Simulation summary

Task: estimate the PET-OMat-S (machine-learned potential) result for HgPb4S3Se2 [I4/mmm].
Answer: lowest zone-center optical phonon frequency (negative if imaginary) -73.31 cm^-1

Task: estimate the PET-MAD-S 1.6 (machine-learned potential) result for SnC14Si [R3m].
Answer: lowest zone-center optical phonon frequency (negative if imaginary) 37.00 cm^-1

Task: estimate the PET-OMat-S (machine-learned potential) result for Ni2Rh3Ba [P6/mmm].
Answer: lowest zone-center optical phonon frequency (negative if imaginary) 85.64 cm^-1

Task: estimate the PBEsol result for InCu2Li6 [Immm].
Answer: lowest zone-center optical phonon frequency (negative if imaginary) 92.59 cm^-1

Q: What does PET-OMAD-S (machine-learned potential) give for Zn2Mg2STe3 [R3m]?
A: The lowest zone-center optical phonon frequency (negative if imaginary) is 28.55 cm^-1.

Task: estimate the LDA result for InRhF6 [R-3].
Answer: lowest zone-center optical phonon frequency (negative if imaginary) 154.2 cm^-1

Task: estimate the PET-OMAD-S (machine-learned potential) result for AlYMg2 [Fm-3m].
Answer: lowest zone-center optical phonon frequency (negative if imaginary) 154.6 cm^-1

Q: What does PBEsol give for Zn2AgHf [Fm-3m]?
A: The lowest zone-center optical phonon frequency (negative if imaginary) is 114.8 cm^-1, the reflectance at 589 nm is 48.41 %, the n(589 nm) is 2.840, the imaginary part of the refractive index at 589 nm is 2.697, the n(193 nm) is 1.679 and the imaginary part of the refractive index at 193 nm is 2.329.